Formula  Symmetry  System  Functional  Calculated band gap [eV]
Zn3S2Se  C222  +2.4% uniaxial strain along [010], other dimensions held  HSE06@PBE  1.78
AlScIn2N4  P3m1  same cell size and shape as In2GaAlN4  r²SCAN  1.37